Formula & Space group & Case & Method & Remark & Result \\
\hline
Ag2CuIn4 & C2/m & (001) surface, 16.2 Å film & GGA-PBEsol & - & density of states within about 0.2 eV of the Fermi level 0.436 states/eV per atom \\
V-Au compound VAu & #11 & (1 0 0) surface, 10.9 Å thick layer & LDA & - & density of states within about 0.2 eV of the Fermi level 0.836 states/eV per atom \\
InSeF & C2/m & sheet, 2 layers & HSEsol & - & computed band gap 2.49 eV \\
V-Mn-Fe compound V3Mn2Fe & #123 & - & PET-OMat-S (machine-learned potential) & - & formation energy -0.26 eV/atom \\
Bi2FInO4(0 1 0) surface & #12 & 5.1 Å thick layer & r²SCAN & - & computed smallest direct gap 1.734 eV \\
Ag-Ga-Sn compound AgGa6Sn & #123 & Au dopant on an Ag site, 1 in every 4 substituted & GGA-PBEsol & - & density of states within about 0.4 eV of the Fermi level 0.371 states/eV per atom \\
ordered Ta0.625Nb0.375C & #123 & - & HISS & - & density of states within about 0.4 eV of the Fermi level 0.265 states/eV per atom \\
barium copper oxide BaCuO2 & #152 & neutral He at an interstitial site, simulation box of 36 atoms & r²SCAN & - & density of states within about 0.4 eV of the Fermi level 0.496 states/eV per atom \\
Sc-Zr compound Sc3Zr & #123 & (1 1 0) surface, 9.0 Å thick layer & r²SCAN & - & mean distance to the nearest neighbour 3.059 Å; distance between the film's outermost nuclei 6.731 Å; shortest distance between two atoms 2.997 Å \\
zirconium iron germanide ZrFe6Ge6 & #191 & - & PBEsol+DMFT & not the ground state & computed band gap 0.00 eV \\
cesium gold manganese bromide Cs2AuMnBr6 & #139 & (1 0 0) surface, 7.7 Å thick layer & HISS & - & electron affinity 5.45 eV \\
manganese zinc oxide Mn2ZnO6 & #162 & - & AM05 & - & density of states within about 0.4 eV of the Fermi level 0.452 states/eV per atom; spin polarisation near the Fermi level 96.42 %; largest spin moment on one atom 2.130 μB \\
O2Se & #19 & Cl dopant on an O site (1-fold site), 1 in every 16 substituted & optB86b-vdW & doubtful & computed widest gap near the Fermi level 1.722 eV \\
SrMgAg & P4/nmm & - & OFR2 & doubtful: it includes the strain energy of another functional's geometry & formation energy -0.21 eV/atom \\
SrSnS2 & P21/m & (100) surface, 12.6 Å film & SCAN+rVV10 & - & electron affinity 3.50 eV \\
Sr4Cu4SOSe2F4 & I4mm & - & AM05+U & doubtful: it includes the strain energy of another functional's geometry & energy of mixing from Sr2Cu2SSeF2 and Sr2Cu2OSeF2 in the P4mm structure 2.744 meV/atom \\
Pb3O4 & Pbam & Sc substituting for Pb (site 2 of 2), 1 in 12 & PET-OMat-S (machine-learned potential) & - & substitution energy -4.55 eV \\
Ca-Zn-Sn compound Ca6Zn5Sn & #71 & - & OFR2 & doubtful: it includes the strain energy of another functional's geometry & formation energy -0.30 eV/atom \\
Ba2CuO4 & Fmmm & - & OFR2 & - & density of states within about 0.4 eV of the Fermi level 0.633 states/eV per atom \\
Ti-Ir-Al compound TiIr2Al8 & #71 & Pb dopant on an Al site (next to 7 Al, 3 Ir and 1 Ti), 4.17% Pb-doped & rVV10 & doubtful: the average over energy may be far from the value at the Fermi level itself, and can even change the other way & density of states within about 0.4 eV of the Fermi level 0.299 states/eV per atom \\
R-Nb2O5 & C2/m & (010) surface, 9.6 Å film & GGA-PBEsol & - & surface energy 0.79 J/m2 \\
AsGa3In2Sb4(11-20) surface & #160 & 4.4 Å thick layer & r²SCAN & - & ionization energy 5.10 eV \\
Ge3SeSn2Te4 & #8 & neutral Ge-on-Te antisite defect (site 4 of 4), simulation box of 30 atoms & HSE & - & computed widest gap near the Fermi level 0.556 eV; computed gap between filled and empty levels 0.000 eV \\
delta-Al3Ni2 & - & Pt dopant on an Al site (6-fold site), 1 in every 18 substituted & LDA & doubtful: it includes the strain energy of another functional's geometry & substitution energy 1.26 eV \\
Sc-Zn-Ga compound ScZn2Ga2 & #139 & - & WC & - & density of states within about 0.2 eV of the Fermi level 0.233 states/eV per atom \\
Pd3Au8 & C2/m & neutral Pd vacancy (next to 11 Au and 1 Pd), 33-atom cell, Au-rich & GGA-PBEsol & - & formation energy 0.68 eV \\
As2Cr3Hf3P & #174 & - & MACE-MPA-0 (machine-learned potential) & doubtful: it relaxed to a cell whose proportions differ from the given one's by over 8% & formation energy -0.66 eV/atom \\
Li2O6PdTe & #146 & As dopant on a Te site, 1 in every 4 substituted & r²SCAN & - & net spin moment of the cell 1 μB; largest spin moment on one atom 0.092 μB \\
Mg4In4Sn & I4/mmm & (001) surface, 4.4 Å film & MACE-MPA-0 (machine-learned potential) & - & surface energy 0.53 J/m2 \\
YScPd2 & Fm-3m & neutral Sc vacancy, 32-atom cell, from the pure elements & PET-OMat-S (machine-learned potential) & - & formation energy 1.46 eV \\
vanadium chromium germanide V3Cr3Ge2 & #155 & (10-10) surface, 9.4 Å thick layer & HSEsol & doubtful: it includes the strain energy of another functional's geometry & surface energy 3.16 J/m2 \\
ordered In0.5Ga0.5N & - & film, in (100) orientation,, ~8 Å thick ({11-20} of the parent hexagonal lattice), outermost In replaced by Al & HSE & - & ionization energy 6.20 eV \\